Calculated properties

At the ωB97M-V/SMD//B3LYP-D4 with 12 explicit outer waters level, ligand exchange between [Hf(OH)₆]²⁻ and C₂H₆O₂ in water (yielding [Hf(C₂H₅O₂)(OH)₅]²⁻ + H₂O) (ligand, in any protonation state: ethylene glycol) (remark: not checked against measurements, and ωB97M-V/SMD's mean absolute error on binding constants is 2.5 log units; a structure keeps a stray imaginary mode) shows a log10(Keq) at T = 25 °C of 1.3 and a ΔrG° at 25 °C of -7.3 kJ/mol.
At the HSE06-D3(BJ)//r2SCAN+rVV10 with a ωB97M-V cluster correction level, the etch step (*O)SiF3 + HF(g) + HF(g) → *OH + HF(g) + SiF4(g) (HF breaking the last Si-O back bond, with a second HF as the proton's relay; once the site has reacted with 2 HF) on α-cristobalite SiO2(101) with 4.9 NH2 per nm² (1.63 nm² cell) (remark: not checked against measurements; a proton is already shared or passed in the adsorbed state; other bonds change too; the surface is metastable, as it has a lower form) shows an E_coads (both molecules before reaction, negative when bound) of -1.40 eV.